DFT results

We ran DFT (r2SCAN) on TcLuB4 (space group Cmmm) and found that its ρ is 8.78 g/cm^3, its ΔE vs. competing phases is 5 meV atom⁻¹, its atomisation energy per atom is 6.56 eV/atom and its D(EF) is 0.30 per eV per atom.